DFT results

r2SCAN run on yttrium disilicide (P6/mmm), isolated Sr solute atom (remark: it replaces Y; with a chemical potential of -1.93 eV for the replaced atom) finished: solution energy relative to the elemental solute = -1.04 eV
HSE06 run on cadmium zinc telluride Cd2ZnTe3 (Cc), (010) slab, top layer CdZnTe2, then Te, from the bulk band edges finished: IP = 5.71 eV
HSE06 run on strontium terbium aluminum selenide Sr2TbAlSe5 (Cmc21), Al_Tb (remark: further charges may be stable; 4f levels left out) finished: (0/2+) CTL above the VBM = 0.08 eV, (0/2+) CTL below the CBM = 2.38 eV
HSE06 run on sinoite (disilicon dinitride oxide), Vac_Si-F_O (remark: the host may rearrange around v_Si(-2); v_Si can rearrange into a lower defect) finished: association energy (Fermi energy at mid-gap, energy released on pairing) = 4.26 eV
r²SCAN+rVV10 run on MnF5 (P21) finished: magnetization M = 0.33 μB per atom
r²SCAN+U run on rhombohedral iron(III) fluoride (R-3c), (10-14) slab, top layer F, then FeF, from the bulk band edges finished: IP = 11.28 eV
r2SCAN run on V2MnRu (P4/mmm), (102) surface, ending in V2MnRu over V2MnRu finished: V magnetic moment (topmost sites, within atomic spheres) = 1.92 Bohr magnetons, Mn magnetic moment (topmost sites, within atomic spheres) = 3.48 Bohr magnetons, Ru magnetic moment (topmost sites, within atomic spheres) = 0.73 Bohr magnetons
r²SCAN with HSE06 band edges run on bismuth indium sulfide Bi2In4S9 (P-3c1), F_S, at (x, y, z) = (0.03, 0.38, 0.92), Wyckoff 12g (remark: further charges may be stable) finished: (-/+) CTL above the VBM = 1.84 eV, (-/+) CTL below the CBM = 0.11 eV
r2SCAN run on MnFeAl12 intermetallic (Amm2), (100) slab, top layer 2 Al, then Al and MnAl2 and, on the other side, top layer Al, then FeAl2 finished: mean surface energy γ = 1.46 J m-2, mean tensile surface stress averaged over in-plane directions = 1.7 N/m
r²SCAN with HSE06 band edges run on orthorhombic magnesium silicon nitride (Pna21), Si_i, in the growth limit that most favours this defect finished: formation energy in the -2 charge state with the Fermi level at the valence band maximum = 16.75 eV
HSE06 run on InGaZnO4 (P2/m), N on O's site next to a vacancy of Zn, an ordered alloy (remark: N_O–v_Zn can rearrange into a lower defect) finished: association energy (N_O[0] + Vac_Zn[2-] -> (N_O-Vac_Zn)[2-], energy released on pairing) = 0.14 eV
r2SCAN run on potassium dimolybdate (P-1), (100) slab, top layer O, then O and O, from the bulk band edges finished: IP = 7.54 eV